{"compound": "magnesium metavanadate", "space_group": "C2/m", "system": "neutral Vac_O center (3-fold site), supercell of 27 atoms", "method": "GGA-PBE", "net magnetic moment of the simulation cell (spin only) [Bohr magnetons]": 2}
{"compound": "W₃MoS₈", "space_group": "Imm2", "system": "Sb_Mo center, 1/4 substitution", "method": "DFT-LDA", "remark": "doubtful", "net magnetic moment of the simulation cell (spin only) [Bohr magnetons]": 0.083, "largest local magnetic moment (spin contribution) [Bohr magnetons]": 0.010}
{"compound": "Al₂TeSe", "space_group": "R3m", "system": "neutral Liᵢ center, supercell of 28 atoms", "method": "optB86b-vdW", "remark": "doubtful: the moment doesn't fit the electron count, so bands are partly filled on this k-mesh", "net magnetic moment of the simulation cell (spin only) [Bohr magnetons]": 0.761, "largest local magnetic moment (spin contribution) [Bohr magnetons]": 0.009}
{"compound": "Ga₄TeSeS₂", "space_group": "R3m", "system": "neutral V_Se center, supercell of 32 atoms", "method": "PBE+D3(BJ)", "net magnetic moment of the simulation cell (spin only) [Bohr magnetons]": 0.061, "largest local magnetic moment (spin contribution) [Bohr magnetons]": 0.006}
{"compound": "HfZrS₄", "space_group": "P3̄m1", "system": "neutral Hfᵢ center, supercell of 36 atoms", "method": "PBE+D3(BJ)", "remark": "doubtful", "net magnetic moment of the simulation cell (spin only) [Bohr magnetons]": 0.377, "largest local magnetic moment (spin contribution) [Bohr magnetons]": 0.029}
{"compound": "CsFeS₂", "space_group": "Imm2", "system": "P_S center (6-fold site), 1/16 substitution", "method": "vdW-DF-C09", "net magnetic moment of the simulation cell (spin only) [Bohr magnetons]": 1, "largest local magnetic moment (spin contribution) [Bohr magnetons]": 2.937}
{"compound": "nickel(II) oxide", "space_group": "R3̄m", "system": "Ga_Ni center, 1/14 substitution", "method": "GGA-PBEsol", "remark": "doubtful: the moment doesn't fit the electron count, so bands are partly filled on this k-mesh", "net magnetic moment of the simulation cell (spin only) [Bohr magnetons]": 1.456, "largest local magnetic moment (spin contribution) [Bohr magnetons]": 1.286}
{"compound": "magnesiochromite (magnesium chromite)", "system": "Mn_Cr center, doped with 25% manganese", "method": "mBJ", "remark": "not the ground state", "net magnetic moment of the simulation cell (spin only) [Bohr magnetons]": 13, "largest local magnetic moment (spin contribution) [Bohr magnetons]": 3.589}
{"compound": "Li₂NbBiO₆", "space_group": "R3", "system": "neutral Li_Nb center, supercell of 40 atoms", "method": "vdW-DF", "net magnetic moment of the simulation cell (spin only) [Bohr magnetons]": 4, "largest local magnetic moment (spin contribution) [Bohr magnetons]": 0.689}
{"compound": "Pb₃Se₂Te", "space_group": "C2/m", "system": "Ga_Pb center (site 2 of 2), 1/15 substitution", "method": "AM05", "remark": "doubtful", "net magnetic moment of the simulation cell (spin only) [Bohr magnetons]": 0.007, "largest local magnetic moment (spin contribution) [Bohr magnetons]": 0.001}
{"compound": "InAl₂Sb₃", "space_group": "I4̄m2", "system": "neutral Hᵢ center, supercell of 30 atoms", "method": "DFT-LDA", "remark": "doubtful: the moment doesn't fit the electron count, so bands are partly filled on this k-mesh", "net magnetic moment of the simulation cell (spin only) [Bohr magnetons]": 0.843, "largest local magnetic moment (spin contribution) [Bohr magnetons]": 0.347}
{"compound": "In2Ga3P3As2", "space_group": "Cm", "system": "neutral P vacancy (next to 1 Ga and 3 In), 30-atom cell", "method": "GGA-PBE", "remark": "doubtful", "net magnetic moment of the simulation cell (spin only) [Bohr magnetons]": 0.103, "largest local magnetic moment (spin contribution) [Bohr magnetons]": 0.016}
{"compound": "InAl5PAs5", "space_group": "Cm", "system": "neutral As vacancy (site 5 of 5), 36-atom cell", "method": "r²SCAN", "net magnetic moment of the simulation cell (spin only) [Bohr magnetons]": 0.994, "largest local magnetic moment (spin contribution) [Bohr magnetons]": 0.090}
{"compound": "Ti2NbMoN4", "space_group": "P3m1", "system": "neutral Nb-on-Ti antisite (site 1 of 2), 32-atom cell", "method": "GGA-PBEsol", "remark": "doubtful", "net magnetic moment of the simulation cell (spin only) [Bohr magnetons]": 0.002, "largest local magnetic moment (spin contribution) [Bohr magnetons]": 0.000}
{"compound": "In₂Ga₂P₃As", "space_group": "Pmm2", "system": "neutral V_In center (next to 2 As and 2 P), supercell of 32 atoms", "method": "DFT-LDA", "remark": "doubtful", "net magnetic moment of the simulation cell (spin only) [Bohr magnetons]": 0.060, "largest local magnetic moment (spin contribution) [Bohr magnetons]": 0.008}
{"compound": "WMoS₂Se₂", "space_group": "P3m1", "system": "neutral V_W center (next to 6 Se), supercell of 36 atoms", "method": "optB88-vdW", "net magnetic moment of the simulation cell (spin only) [Bohr magnetons]": 0.018, "largest local magnetic moment (spin contribution) [Bohr magnetons]": 0.001}
{"compound": "cubic diamond (carbon)", "system": "P_C center, 1/54 substitution", "method": "DFT-LDA", "remark": "doubtful", "net magnetic moment of the simulation cell (spin only) [Bohr magnetons]": 0.000, "largest local magnetic moment (spin contribution) [Bohr magnetons]": 0.000}
{"compound": "Ga₆P₃As₂Sb", "space_group": "P3m1", "system": "Fe_Ga center (next to 3 As and 1 P), doped with 16.7% iron", "method": "r²SCAN", "remark": "doubtful: the moment doesn't fit the electron count, so bands are partly filled on this k-mesh", "net magnetic moment of the simulation cell (spin only) [Bohr magnetons]": 3.793, "largest local magnetic moment (spin contribution) [Bohr magnetons]": 3.204}
{"compound": "AlGaZnO4", "space_group": "R3m", "system": "N substituting for O (next to 3 Ga), 25% N", "method": "GGA-PBE", "net magnetic moment of the simulation cell (spin only) [Bohr magnetons]": 1, "largest local magnetic moment (spin contribution) [Bohr magnetons]": 0.503}
{"compound": "WMo₃Se₈", "space_group": "P6̄m2", "system": "neutral V_Mo center (site 1 of 2), supercell of 36 atoms", "method": "rev-vdW-DF2", "remark": "doubtful: the moment doesn't fit the electron count, so bands are partly filled on this k-mesh", "net magnetic moment of the simulation cell (spin only) [Bohr magnetons]": 0.691, "largest local magnetic moment (spin contribution) [Bohr magnetons]": 0.106}
{"compound": "Al₄P₃As", "space_group": "R3m", "system": "neutral Asᵢ center, supercell of 48 atoms", "method": "DFT-LDA", "net magnetic moment of the simulation cell (spin only) [Bohr magnetons]": 1, "largest local magnetic moment (spin contribution) [Bohr magnetons]": 0.515}
{"compound": "zinc-blende SiGe", "system": "As_Ge center, 1/16 substitution", "method": "GGA-PBEsol", "remark": "doubtful", "net magnetic moment of the simulation cell (spin only) [Bohr magnetons]": 0.001, "largest local magnetic moment (spin contribution) [Bohr magnetons]": 0.000}
{"compound": "Sr2ZnMoO6", "space_group": "I4/m", "system": "Ta substituting for Mo, 1 in 4", "method": "HSE06+D3(BJ)", "remark": "doubtful", "net magnetic moment of the simulation cell (spin only) [Bohr magnetons]": 0.999}
{"compound": "tungsten(VI) oxide", "space_group": "P4̄2₁m", "system": "F_O center (next to 1 W), 1/24 substitution", "method": "r²SCAN+rVV10", "remark": "doubtful", "net magnetic moment of the simulation cell (spin only) [Bohr magnetons]": 0.333, "largest local magnetic moment (spin contribution) [Bohr magnetons]": 0.019}